Calculations on an O atom (bonded to 3 Ga at 1.80 to 2.10 Å) in In-Ga-O in the amorphous phase (In:Ga at. ratio 1:5) (undefected host, quenched structure no. 4) with r²SCAN (remark: such values missed their lab check; a learned potential made the glass; the sign means little, as η is near 1) yield a nuclear quadrupole coupling constant C_Q of ¹⁷O of 4.84 MHz and a quadrupolar asymmetry of 0.97.
With LAK on r2SCAN geometries, we obtain for an O atom (bonded to 2 Ga and 1 Zn; 2.60 Å from the defect) at an O vacancy with one H 2.5 Å away (charge -1; as H on metal; the missing O was bonded to 2 In, 1 Ga and 1 Zn; the metals nearest to the vacant site are In at 1.8 Å, In at 1.9 Å, Ga at 2.3 Å, Zn at 2.5 Å and Zn at 3.7 Å) in amorphous oxide with a metal composition of In:Ga:Zn = 1:3:2 (remark: such values missed their lab check; a learned potential made the glass; metals trap two of the electrons, and in HSE06 such forms are almost never as stable as charge +1) a nuclear quadrupole coupling constant C_Q of ¹⁷O of -4.44 MHz.
Calculations on an O atom (bonded to 1 In and 3 Ga; 2.97 Å from the defect) at an O vacancy holding one H (charge +1; as H on metal; the missing O was bonded to 1 In, 1 Ga and 2 Zn; nearest metals Zn at 1.9 Å, Zn at 2.0 Å, Ga at 2.1 Å, In at 2.4 Å and In at 3.3 Å) in amorphous oxide with a metal composition of In:Ga:Zn = 2:3:1 with LAK on r2SCAN geometries (remark: such values missed their lab check; a learned potential made the glass) yield a nuclear quadrupole coupling constant C_Q of ¹⁷O of 2.93 MHz.
With LAK on r2SCAN geometries, we obtain for an O atom (bonded to 3 In; to 3 In and 1 Zn without the defect; 2.93 Å from the defect) at an O vacancy with one H 3.7 Å away (charge +1; as H on metal; the missing O was bonded to 3 In and 2 Zn; the metals nearest to the vacant site are Zn at 2.2 Å, In at 2.2 Å, In at 2.3 Å, In at 2.5 Å and Zn at 2.5 Å) in amorphous oxide with a metal composition of In:Ga:Zn = 2:1:3 (remark: such values missed their lab check; a learned potential made the glass) a nuclear quadrupole coupling constant C_Q of ¹⁷O of 4.66 MHz.
Calculations on an O atom (bonded to 2 Ga and 1 Zn; 3.80 Å from the defect) at interstitial H (charge -1; as a hydroxyl; nearest metals Zn at 2.4 Å, Zn at 2.4 Å, Zn at 2.5 Å, Zn at 2.6 Å and Ga at 2.7 Å) in Ga-Zn-O in the amorphous phase (Ga:Zn at. ratio 1:1) with r²SCAN (remark: such values missed their lab check; a learned potential made the glass; metals trap two of the electrons; includes a lasting rearrangement of the glass) yield a nuclear quadrupole coupling constant C_Q of ¹⁷O of 5.01 MHz and a quadrupolar asymmetry of 0.85.
Calculations on an O atom (bonded to 4 Zn; 3.96 Å from the defect) at an O vacancy (charge 0; the missing O was bonded to 5 Zn; nearest metals Zn at 1.9 Å, Zn at 2.0 Å, Zn at 2.1 Å, Zn at 2.4 Å and Zn at 2.6 Å) in amorphous Ga-Zn oxide (Ga:Zn = 1:5) with LAK on r2SCAN geometries (remark: such values missed their lab check; a learned potential made the glass) yield a nuclear quadrupole coupling constant C_Q of ¹⁷O of -2.04 MHz.
With HSE06 on r2SCAN geometries, we obtain for an O atom (bonded to 4 In; 3.58 Å from the defect) at interstitial H (charge +1; as a hydroxyl; nearest metals In at 2.6 Å, In at 2.7 Å, In at 2.8 Å, In at 2.9 Å and In at 3.0 Å) in In-Zn-O in the amorphous phase (In:Zn at. ratio 5:1) (remark: such values missed their lab check; a learned potential made the glass) a nuclear quadrupole coupling constant C_Q of ¹⁷O of 1.91 MHz.
With r²SCAN, we obtain for an O atom (bonded to 3 Zn; 3.87 Å from the defect) at interstitial H (charge -1; as H on metal; nearest metals Zn at 1.6 Å, Zn at 1.7 Å, Zn at 2.0 Å, Zn at 2.7 Å and Zn at 3.4 Å) in Ga-Zn-O in the amorphous phase (Ga:Zn at. ratio 1:2) (remark: such values missed their lab check; a learned potential made the glass; usually not the lowest form at this charge) a nuclear quadrupole coupling constant C_Q of ¹⁷O of 4.95 MHz and a quadrupolar asymmetry of 0.27.
With HSE06 on r2SCAN geometries, we obtain for an O atom (bonded to 3 In; to 3 In and 1 Zn without the defect; 2.94 Å from the defect) at an O vacancy with one H 2.7 Å away (charge -1; as H on metal; the missing O was bonded to 1 In and 2 Zn; the metals nearest to the vacant site are Zn at 1.2 Å, Zn at 1.8 Å, In at 2.3 Å, Ga at 2.9 Å and Ga at 2.9 Å) in a-InGaZnO4 (remark: such values missed their lab check; a learned potential made the glass; metals trap two of the electrons, and in HSE06 such forms are almost never as stable as charge +1) a nuclear quadrupole coupling constant C_Q of ¹⁷O of 5.34 MHz.
Calculations on an O atom (bonded to 1 In and 2 Ga; 2.76 Å from the defect) at an O vacancy holding one H (charge +1; as H on metal; the missing O was bonded to 2 Ga and 1 Zn; nearest metals Ga at 1.8 Å, Zn at 1.9 Å, Ga at 2.8 Å, Ga at 3.2 Å and In at 3.5 Å) in amorphous oxide with a metal composition of In:Ga:Zn = 10:1:1 with r²SCAN (remark: such values missed their lab check; a learned potential made the glass) yield a nuclear quadrupole coupling constant C_Q of ¹⁷O of 6.40 MHz and a quadrupolar asymmetry of 0.09.
Calculations on an O atom (neighbours Ga at 1.83 Å (which has 4 O), Ga at 1.86 Å (4 O), Ga at 1.99 Å (5 O); 2.38 Å from the defect) at an O vacancy holding one H (charge +1; as H on metal; the missing O was bonded to 3 Ga; nearest metals Ga at 1.7 Å, Ga at 2.3 Å, Ga at 2.5 Å, Ga at 2.9 Å and Ga at 3.3 Å) in Ga-Zn-O in the amorphous phase (Ga:Zn at. ratio 5:1) with r²SCAN (remark: such values missed their lab check; a learned potential made the glass) yield a nuclear quadrupole coupling constant C_Q of ¹⁷O of 5.62 MHz and a quadrupolar asymmetry of 0.60.
With LAK on r2SCAN geometries, we obtain for an O atom (bonded to 3 In and 1 Ga; to 2 In and 1 Ga without the defect; 2.91 Å from the defect) at an O vacancy holding one H (charge +1; as H on metal; the missing O was bonded to 1 In and 2 Ga; nearest metals In at 1.6 Å, Ga at 1.9 Å, Ga at 3.2 Å, In at 3.2 Å and Ga at 3.3 Å) in In-Ga-O in the amorphous phase (In:Ga at. ratio 2:1) (remark: such values missed their lab check; a learned potential made the glass; includes a lasting rearrangement of the glass) a nuclear quadrupole coupling constant C_Q of ¹⁷O of 2.19 MHz.
With HSE06 on r2SCAN geometries, we obtain for an O atom (bonded to 1 In and 2 Zn; 3.85 Å from the defect) at an O vacancy holding two H (charge +2; as one H on metal and a hydroxyl; the missing O was bonded to 2 In, 1 Ga and 1 Zn; nearest metals In at 2.2 Å, Zn at 2.2 Å, In at 2.3 Å, Ga at 2.3 Å and In at 3.4 Å) in amorphous In-Ga-Zn oxide (In:Ga:Zn = 5:1:3) (remark: such values missed their lab check; a learned potential made the glass; the sign means little, as η is near 1) a nuclear quadrupole coupling constant C_Q of ¹⁷O of -2.91 MHz.
Calculations on an O atom (of a hydroxyl; neighbours In at 2.12 Å (which has 6 O), In at 2.26 Å (6 O); H at 0.976 Å; 0.98 Å from the defect) at interstitial H (charge +1; as a hydroxyl; nearest metals Ga at 2.5 Å, In at 2.6 Å, In at 2.7 Å, In at 2.8 Å and In at 2.8 Å) in amorphous In-Ga-Zn oxide (In:Ga:Zn = 3:2:1) with r²SCAN (remark: such values missed their lab check; a learned potential made the glass) yield a nuclear quadrupole coupling constant C_Q of ¹⁷O of -5.76 MHz and a quadrupolar asymmetry of 0.35.
With LAK on r2SCAN geometries, we obtain for an O atom (bonded to 3 Ga; 3.24 Å from the defect) at an O vacancy with one H 2.3 Å away (charge -1; as H on metal; the missing O was bonded to 1 In and 3 Ga; the metals nearest to the vacant site are Ga at 1.6 Å, Ga at 1.7 Å, Ga at 2.3 Å, In at 2.7 Å and Ga at 3.3 Å) in In-Ga-O in the amorphous phase (In:Ga at. ratio 1:2) (remark: such values missed their lab check; a learned potential made the glass; metals trap two of the electrons, and in HSE06 such forms are almost never as stable as charge +1) a nuclear quadrupole coupling constant C_Q of ¹⁷O of 6.58 MHz.
With HSE06 on r2SCAN geometries, we obtain for an O atom (bonded to 2 In and 1 Zn; 2.82 Å from the defect) at an O vacancy with one H 3.7 Å away (charge -1; as H on metal; the missing O was bonded to 1 In and 2 Zn; the metals nearest to the vacant site are Zn at 1.7 Å, In at 1.8 Å, Zn at 1.8 Å, Zn at 3.0 Å and In at 3.4 Å) in In-Zn-O in the amorphous phase (In:Zn at. ratio 2:1) (remark: such values missed their lab check; a learned potential made the glass; it may ionize in a larger cell; metals trap two of the electrons, and in HSE06 such forms are almost never as stable as charge +1) a nuclear quadrupole coupling constant C_Q of ¹⁷O of 5.46 MHz.
With HSE06 on r2SCAN geometries, we obtain for an O atom (bonded to 2 In and 1 Zn at 1.90 to 2.09 Å) in In-Zn-O in the amorphous phase (In:Zn at. ratio 1:1) (undefected host, quenched structure no. 6) (remark: such values missed their lab check; a learned potential made the glass) a nuclear quadrupole coupling constant C_Q of ¹⁷O of 5.26 MHz.
With LAK on r2SCAN geometries, we obtain for an O atom (bonded to 2 In and 2 Zn; 3.44 Å from the defect) at interstitial H (charge -1; as H on metal; nearest metals In at 1.7 Å, Ga at 2.5 Å, Ga at 3.1 Å, Ga at 3.1 Å and In at 3.2 Å) in amorphous oxide with a metal composition of In:Ga:Zn = 1:2:1 (remark: such values missed their lab check; a learned potential made the glass; usually not the lowest form at this charge) a nuclear quadrupole coupling constant C_Q of ¹⁷O of 1.59 MHz.
With r²SCAN, we obtain for an O atom (bonded to 4 In; 3.85 Å from the defect) at an O vacancy holding one H (charge -1; as H on metal; the missing O was bonded to 4 In; nearest metals In at 1.9 Å, In at 2.2 Å, In at 2.4 Å, In at 2.4 Å and In at 3.4 Å) in a-In2O3 (remark: such values missed their lab check; a learned potential made the glass; it may ionize in a larger cell; metals trap two of the electrons, and in HSE06 such forms are almost never as stable as charge +1; includes a lasting rearrangement of the glass) a nuclear quadrupole coupling constant C_Q of ¹⁷O of 3.14 MHz and a quadrupolar asymmetry of 0.61.
Calculations on an O atom (neighbours Ga at 1.83 Å (which has 4 O), In at 2.09 Å (6 O), In at 2.27 Å (6 O); 2.55 Å from the defect) at an O vacancy with one H 2.1 Å away (charge -1; as H on metal; the missing O was bonded to 1 In and 3 Zn; the metals nearest to the vacant site are Zn at 1.6 Å, Zn at 1.9 Å, In at 2.0 Å, Zn at 2.7 Å and Zn at 3.3 Å) in amorphous oxide with a metal composition of In:Ga:Zn = 3:1:1 with LAK on r2SCAN geometries (remark: such values missed their lab check; a learned potential made the glass; it may ionize in a larger cell; metals trap two of the electrons, and in HSE06 such forms are almost never as stable as charge +1) yield a nuclear quadrupole coupling constant C_Q of ¹⁷O of 3.29 MHz and a quadrupolar asymmetry of 0.80.
With LAK on r2SCAN geometries, we obtain for an O atom (bonded to 1 In, 1 Ga and 1 Zn; 3.48 Å from the defect) at an O vacancy (charge 0; the missing O was bonded to 1 In, 1 Ga and 1 Zn; nearest metals In at 2.3 Å, Zn at 2.3 Å, Ga at 2.6 Å, Ga at 2.6 Å and Zn at 3.2 Å) in amorphous oxide with a metal composition of In:Ga:Zn = 1:4:1 (remark: such values missed their lab check; a learned potential made the glass; it may ionize in a larger cell; includes a lasting rearrangement of the glass) a nuclear quadrupole coupling constant C_Q of ¹⁷O of 3.94 MHz.
With HSE06 on r2SCAN geometries, we obtain for an O atom (bonded to 4 In; 3.27 Å from the defect) at an O vacancy holding one H (charge -1; as H on metal; the missing O was bonded to 4 In; nearest metals In at 1.5 Å, In at 2.1 Å, In at 2.2 Å, In at 2.5 Å and Zn at 3.7 Å) in amorphous oxide with a metal composition of In:Ga:Zn = 5:1:6 (remark: such values missed their lab check; a learned potential made the glass; it may ionize in a larger cell; metals trap two of the electrons, and in HSE06 such forms are almost never as stable as charge +1) a nuclear quadrupole coupling constant C_Q of ¹⁷O of 2.34 MHz.
Calculations on an O atom (bonded to 1 In and 2 Ga; 2.90 Å from the defect) at an O vacancy with one H 3.7 Å away (charge -1; as H on metal; the missing O was bonded to 1 In and 2 Ga; the metals nearest to the vacant site are In at 1.5 Å, In at 2.0 Å, In at 2.4 Å, In at 3.3 Å and Ga at 3.3 Å) in In-Ga-O in the amorphous phase (In:Ga at. ratio 1:1) with HSE06 on r2SCAN geometries (remark: such values missed their lab check; a learned potential made the glass; it may ionize in a larger cell; metals trap two of the electrons, and in HSE06 such forms are almost never as stable as charge +1) yield a nuclear quadrupole coupling constant C_Q of ¹⁷O of 5.66 MHz.
With LAK on r2SCAN geometries, we obtain for an O atom (neighbours Ga at 1.87 Å (which has 4 O), Ga at 1.87 Å (4 O), Ga at 2.10 Å (4 O); 2.22 Å from the defect) at an O vacancy holding one H (charge -1; as H on metal; the missing O was bonded to 3 Ga; nearest metals Ga at 2.0 Å, Ga at 2.0 Å, Ga at 2.6 Å, Ga at 2.7 Å and Ga at 3.0 Å) in a-Ga2O3 (remark: such values missed their lab check; a learned potential made the glass; metals trap two of the electrons; the sign means little, as η is near 1) a nuclear quadrupole coupling constant C_Q of ¹⁷O of 5.10 MHz and a quadrupolar asymmetry of 0.99.
With HSE06 on r2SCAN geometries, we obtain for an O atom (bonded to 4 Zn at 1.98 to 2.15 Å) in amorphous In-Zn oxide (In:Zn = 1:5) (defect-free, quenched sample 3) (remark: such values missed their lab check; a learned potential made the glass) a nuclear quadrupole coupling constant C_Q of ¹⁷O of -2.38 MHz.
Calculations on an O atom (bonded to 3 In and 1 Zn; 3.78 Å from the defect) at an O vacancy (charge 0; the missing O was bonded to 3 In and 1 Ga; nearest metals In at 1.9 Å, In at 2.1 Å, In at 2.3 Å, Ga at 2.9 Å and Zn at 3.3 Å) in amorphous oxide with a metal composition of In:Ga:Zn = 3:1:2 with LAK on r2SCAN geometries (remark: such values missed their lab check; a learned potential made the glass) yield a nuclear quadrupole coupling constant C_Q of ¹⁷O of 3.10 MHz.
With HSE06 on r2SCAN geometries, we obtain for an O atom (bonded to 1 In and 3 Zn; 3.81 Å from the defect) at an O vacancy (charge +2; the missing O was bonded to 2 In and 2 Zn; nearest metals In at 2.4 Å, In at 2.4 Å, Zn at 2.5 Å, Zn at 2.5 Å and Zn at 2.8 Å) in In-Zn-O in the amorphous phase (In:Zn at. ratio 1:2) (remark: such values missed their lab check; a learned potential made the glass; includes a lasting rearrangement of the glass) a nuclear quadrupole coupling constant C_Q of ¹⁷O of -2.21 MHz.
With HSE06 on r2SCAN geometries, we obtain for an O atom (bonded to 2 Ga and 1 Zn; 2.88 Å from the defect) at interstitial H (charge -1; as H on metal; nearest metals Zn at 1.7 Å, Zn at 1.7 Å, Ga at 2.5 Å, Ga at 3.1 Å and Ga at 3.3 Å) in amorphous Ga-Zn oxide (Ga:Zn = 2:1) (remark: such values missed their lab check; a learned potential made the glass; usually not the lowest form at this charge; includes a lasting rearrangement of the glass; the sign means little, as η is near 1) a nuclear quadrupole coupling constant C_Q of ¹⁷O of 6.64 MHz.
With r²SCAN, we obtain for an O atom (bonded to 1 In and 3 Zn; 3.87 Å from the defect) at two interstitial H from a split H2 (charge 0; as one H on metal and a hydroxyl; the metals nearest to either H are Zn at 1.6 Å, Zn at 1.7 Å, Zn at 2.5 Å, Zn at 2.5 Å and In at 2.7 Å) in amorphous In-Zn oxide (In:Zn = 1:3) (remark: such values missed their lab check; a learned potential made the glass; includes a lasting rearrangement of the glass) a nuclear quadrupole coupling constant C_Q of ¹⁷O of -1.32 MHz and a quadrupolar asymmetry of 0.86.
Calculations on an O atom (bonded to 4 In; 3.72 Å from the defect) at interstitial H (charge +1; as a hydroxyl; nearest metals In at 2.4 Å, In at 2.6 Å, Ga at 2.8 Å, In at 2.8 Å and In at 3.0 Å) in In-Ga-O in the amorphous phase (In:Ga at. ratio 3:1) with LAK on r2SCAN geometries (remark: such values missed their lab check; a learned potential made the glass; includes a lasting rearrangement of the glass; the sign means little, as η is near 1) yield a nuclear quadrupole coupling constant C_Q of ¹⁷O of -1.71 MHz.
Calculations on an O atom (bonded to 4 In; 2.55 Å from the defect) at interstitial H (charge -1; as a hydroxyl; nearest metals In at 2.4 Å, Ga at 2.5 Å, In at 2.5 Å, In at 2.6 Å and Zn at 2.7 Å) in amorphous oxide with a metal composition of In:Ga:Zn = 4:1:1 with LAK on r2SCAN geometries (remark: such values missed their lab check; a learned potential made the glass; it may ionize in a larger cell; metals trap two of the electrons, and in HSE06 such forms are almost never as stable as charge +1; includes a lasting rearrangement of the glass) yield a nuclear quadrupole coupling constant C_Q of ¹⁷O of 2.71 MHz.
Calculations on an O atom (bonded to 1 Ga and 2 Zn; 3.11 Å from the defect) at an O vacancy holding two H (charge +2; as one H on metal and a hydroxyl; the missing O was bonded to 1 Ga and 3 Zn; nearest metals Ga at 1.6 Å, Zn at 2.1 Å, Zn at 2.1 Å, Zn at 2.6 Å and In at 3.4 Å) in amorphous oxide with a metal composition of In:Ga:Zn = 1:3:6 with HSE06 on r2SCAN geometries (remark: such values missed their lab check; a learned potential made the glass; the sign means little, as η is near 1) yield a nuclear quadrupole coupling constant C_Q of ¹⁷O of 5.62 MHz.